DFT results

r²SCAN run on Ca3ZnZr2Ti2O12 (P4_2/n) finished: E_f = -3.3 eV per atom